{"compound": "RbNa7Co2O6", "space_group": "C2/m", "method": "r2SCAN", "largest spin moment on one atom [μB]": 2.510}
{"compound": "ordered TiS1.5Te0.5", "space_group": "P3m1", "system": "same cell size and shape as Mo2S3Te", "method": "vdW-DF-cx", "largest spin moment on one atom [μB]": 0.006}
{"compound": "LaCo8Si5", "space_group": "I4/mcm", "method": "PBE", "largest spin moment on one atom [μB]": 0.560}
{"compound": "CsMnO8W2", "space_group": "P-1", "method": "PBE+U", "largest spin moment on one atom [μB]": 3.830}
{"compound": "CrLi3O4Rb2", "space_group": "Ibam", "method": "PBE+U", "largest spin moment on one atom [μB]": 2.830}
{"compound": "FeLiO2", "space_group": "P63mc", "method": "r2SCAN", "remark": "not the ground state", "largest spin moment on one atom [μB]": 4.089, "experiment": "FeLiO2 (tetragonal, I41/amd): ordered moment 4.5 μB (for Fe, 77 K)"}
{"compound": "CoMn2O4Rb2", "space_group": "C2/c", "method": "r2SCAN", "largest spin moment on one atom [μB]": 4.360}
{"compound": "YCrSeO6", "space_group": "P-31c", "method": "r2SCAN", "largest spin moment on one atom [μB]": 2.800}